Computed values

According to r2SCAN-D4//ωB97X-D3(BJ), the product complex of the gas-phase reaction Al(CH3CH(CH3)O)(CH3)2 + B(OH)(OSiH3)2 → Al(OB(OSiH3)2)(CH3)2 + CH3CH(CH3)OH (singlet; second reactant: a molecular model of boron's hydroxyl; surface modeled: silica) (remark: not checked against measurements) has a H − H(separated reactants) at 298 K of -139.5 kJ mol⁻¹.

At the ωB97M-V//ωB97X-D3(BJ) level, an intermediate of the gas-phase silylation Ir(C2H4)2Cp + SiH4 → Ir(C2H4)2(SiH3) + CpH (singlet, whose only reacting bonds are the old Ir-C and the new Ir-Si) (remark: not checked against measurements) shows a H − H(separated reactants) at 298 K of 49.6 kJ mol⁻¹.

According to PW6B95-D3(BJ)//ωB97X-D3(BJ), the reactant complex of the gas-phase reaction Al(CH3CH(CH3)O)(CH3)2 + cyclo[CH2SiH2CH2SiH2] → Al(CH2SiH2CH2SiH2CH3)(CH3CH(CH3)O)(CH3) (singlet; second reactant: a molecular model of a carbosilane ring of two Si; surface modeled: a low-k organosilicate) (remark: not checked against measurements) has a H − H(separated reactants) at 298 K of -34.5 kJ mol⁻¹.

At the PW6B95-D3(BJ)//ωB97X-D3(BJ) level, the reactant-side complex (gas-phase ligand exchange, MoO₂F₂ + Al(CH₃)₂Cl → MoO₂ClF + Al(CH₃)₂F) (spin multiplicity 1) (remark: not checked against measurements) shows a H − H(separated reactants) at 298 K of -94.5 kJ mol⁻¹.

According to PW6B95-D3(BJ)//ωB97X-D3(BJ), the product complex of the gas-phase abstraction SiH3N(CH3)2 + O → SiH2N(CH3)2 + OH (triplet) (remark: not checked against measurements) has a H − H(separated reactants) at 298 K of -75.0 kJ mol⁻¹.

At the PBE0-D3(BJ)//ωB97X-D3(BJ) level, the complex of Ta(SiH₃)I₄ with SiH₃I resulting from gas-phase silyl group transfer between TaI₅ and Si₂H₆ (spin multiplicity 1) (remark: not checked against measurements) shows a H − H(separated reactants) at 298 K of 2.0 kJ mol⁻¹.

According to ωB97M-V//ωB97X-D3(BJ), the product complex of the gas-phase ligand exchange Cu(iPr-amd) + AlH3 → CuH + AlH2(iPr-amd) (singlet; iPr-amd: N,N'-diisopropylacetamidinate) (remark: not checked against measurements) has a H − H(separated reactants) at 298 K of -273.0 kJ mol⁻¹.

At the ωB97M-V//ωB97X-D3(BJ) level, the product complex of the gas-phase protolysis CoCp(CO)2 + HI → CoI(CO)2 + CpH (spin multiplicity 1) (remark: not checked against measurements) shows a H − H(separated reactants) at 298 K of -22.8 kJ mol⁻¹.